## orthorhombic FPPbSn (Amm2), at a pressure of 1 GPa
PET-MAD-S 1.6 (machine-learned potential) results
remark: doubtful: it relaxed to a cell whose proportions differ from the given one's by over 8%
average volume per atom: 22.9 A^3/atom

## trigonal InGaP₂ (indium gallium phosphide) (P3m1), P3m1 configuration, 12% heteroatomic pairs
PET-MAD-S 1.6 (machine-learned potential) results
formation energy per atom: -0.40 eV per atom

## tetragonal LiAuPbN₂ (lithium gold lead nitride) (P4̄m2)
GGA-PBE results
average volume per atom: 15.7 A^3/atom

## orthorhombic Hf₃MoN₂ (hafnium molybdenum nitride) (Imm2)
MACE-MPA-0 (machine-learned potential) results
remark: without LO-TO splitting
highest phonon wavenumber at q = 0 (without LO–TO splitting): 527 cm^-1

## trigonal In₃GaSe₄ (indium gallium selenide) (P3m1)
PBE+D3(BJ) results
remark: doubtful: the gap is so narrow that the bands may be inverted
me*: 0.07 mₑ

## hexagonal ZrNbN₂ (zirconium niobium nitride) (P6̄m2), +4.5% axial strain in the [112̄0] direction
GGA-PBE results
unit-cell edge length c: 5.529 angstrom
volumetric mass density: 7.564 g/cm³
mean nearest-neighbour distance: 2.214 angstrom
shortest Zr–X distance (X in the first shell): 2.272 angstrom
largest Zr–ligand distance in the first coordination shell: 2.321 angstrom
mean strain normal to the load axis: -1.004 %

## Ga2BP3 (Imm2), +3% biaxial strain in the (001) plane
r2SCAN+D4 results
me*: 0.33 mₑ

## trigonal ReSe₂Te₂W (P3m1)
LDA results
remark: doubtful: it includes the strain energy of another functional's geometry
formation energy per atom: -0.12 eV per atom